- reaction Ru(chd)(CO)3* → Ru(chd)(CO)2* + CO* on Ru(10-15), chd: 1,3-cyclohexadiene: harmonic transition-state theory on RPBE//rev-vdW-DF2 (remark: it probably has a faster way to split) base-10 logarithm of the forward reaction rate constant in s⁻¹ at 200 °C 12.6, base-10 logarithm of the forward reaction rate constant in s⁻¹ at 300 °C 12.7, base-10 logarithm of the forward reaction rate constant in s⁻¹ at 400 °C 12.8, base-10 logarithm of the per-site reverse rate constant in s⁻¹ at 300 °C and unit coverages -2.1, common logarithm of the reaction probability per molecule striking the surface from the gas at 300 °C 0.0
- the reaction Al(CH3)2* + CuI* → Al(CH3)2I* + Cu* on Cu(111): harmonic transition-state theory on RPBE//rev-vdW-DF2 (remark: the saddle is only one stage's, and another may be higher; DFT didn't follow the whole path) log₁₀(k1/s⁻¹), forward step, per site with θ = 1 for each adsorbed reactant, T = 200 °C 9.4, log₁₀(k1/s⁻¹), forward step, per site with θ = 1 for each adsorbed reactant, T = 300 °C 9.7, log₁₀(k1/s⁻¹), forward step, per site with θ = 1 for each adsorbed reactant, T = 400 °C 9.9, base-10 logarithm of the per-site reverse rate constant in s⁻¹ at 300 °C and unit coverages 10.8
- elementary step SiF2* → SiF* + F* on O-covered Mo(110) with 10.7 preadsorbed O atoms per nm², surface cell area 1.12 nm²: harmonic transition-state theory on rev-vdW-DF2 (remark: this method missed its lab check on clean surfaces' barriers; the layer rearranges into a higher form than its reference, and a lower one may exist; the layer has a lower arrangement that the search missed) base-10 logarithm of the forward reaction rate constant in s⁻¹ at 200 °C 4.5, base-10 logarithm of the forward reaction rate constant in s⁻¹ at 300 °C 5.9, base-10 logarithm of the forward reaction rate constant in s⁻¹ at 400 °C 6.9
- the reaction CH2CH2CH2C* → CHCH2CH2C* + H* on Ir(211): harmonic transition-state theory on optB88-vdW//rev-vdW-DF2 (remark: the same calculation in rev-vdW-DF2 missed its lab check on barriers) base-10 logarithm of the forward reaction rate constant in s⁻¹ at 200 °C 10.8, base-10 logarithm of the forward reaction rate constant in s⁻¹ at 300 °C 11.2, base-10 logarithm of the forward reaction rate constant in s⁻¹ at 400 °C 11.5, base-10 logarithm of the per-site reverse rate constant in s⁻¹ at 300 °C and unit coverages 7.1
- surface reaction CH2CO_ads → CH2C_ads + O_ads on single-crystal Rh(111): harmonic transition-state theory on RPBE//rev-vdW-DF2 base-10 logarithm of the forward reaction rate constant in s⁻¹ at 200 °C -1.6, base-10 logarithm of the forward reaction rate constant in s⁻¹ at 300 °C 0.9, base-10 logarithm of the forward reaction rate constant in s⁻¹ at 400 °C 2.7, base-10 logarithm of the per-site reverse rate constant in s⁻¹ at 300 °C and unit coverages -0.8, common logarithm of the reaction probability per molecule striking the surface from the gas at 300 °C -10.3
- Al(N(CH3)2)2Cl* dissociation to Al(N(CH3)2)Cl* + N(CH3)2* on the Al/Sc termination of Al3Sc(111): harmonic transition-state theory on rev-vdW-DF2 (remark: this method missed its lab check on barriers) base-10 logarithm of the forward reaction rate constant in s⁻¹ at 200 °C 6.7, base-10 logarithm of the forward reaction rate constant in s⁻¹ at 300 °C 7.8, base-10 logarithm of the forward reaction rate constant in s⁻¹ at 400 °C 8.6, base-10 logarithm of the per-site reverse rate constant in s⁻¹ at 300 °C and unit coverages 7.8, common logarithm of the reaction probability per molecule striking the surface from the gas at 300 °C 0.0
- surface reaction NH3_ads + O_ads → NH2_ads + OH_ads on Si-terminated C54-TiSi2(111): harmonic transition-state theory on rev-vdW-DF2 (remark: this method missed its lab check on barriers) log₁₀(k1/s⁻¹), forward step, per site with θ = 1 for each adsorbed reactant, T = 200 °C 7.5, log₁₀(k1/s⁻¹), forward step, per site with θ = 1 for each adsorbed reactant, T = 300 °C 8.3, log₁₀(k1/s⁻¹), forward step, per site with θ = 1 for each adsorbed reactant, T = 400 °C 8.9, base-10 logarithm of the per-site reverse rate constant in s⁻¹ at 300 °C and unit coverages 9.9
- scission of surface-bound Ti(NH3)F3 into surface-bound TiF3 and NH3 on the N/Ti termination of TiN(100): harmonic transition-state theory on r2SCAN+rVV10//rev-vdW-DF2 (remark: the same calculation in rev-vdW-DF2 missed its lab check on barriers) base-10 logarithm of the forward reaction rate constant in s⁻¹ at 200 °C 3.8, base-10 logarithm of the forward reaction rate constant in s⁻¹ at 300 °C 5.5, base-10 logarithm of the forward reaction rate constant in s⁻¹ at 400 °C 6.8, base-10 logarithm of the per-site reverse rate constant in s⁻¹ at 300 °C and unit coverages 8.7
- reaction cyclo[CH(SiH3)CHCHCHCH]* → cyclo[CH(SiH2)CHCHCHCH]* + H* on Si-terminated hexagonal MoSi2(10-11): harmonic transition-state theory on optB88-vdW//rev-vdW-DF2 (remark: the same calculation in rev-vdW-DF2 missed its lab check on barriers; the saddle is mainly another motion than the bond's breaking) base-10 logarithm of the forward reaction rate constant in s⁻¹ at 200 °C 4.4, base-10 logarithm of the forward reaction rate constant in s⁻¹ at 300 °C 5.6, base-10 logarithm of the forward reaction rate constant in s⁻¹ at 400 °C 6.5, base-10 logarithm of the per-site reverse rate constant in s⁻¹ at 300 °C and unit coverages 0.4, common logarithm of the reaction probability per molecule striking the surface from the gas at 300 °C -2.2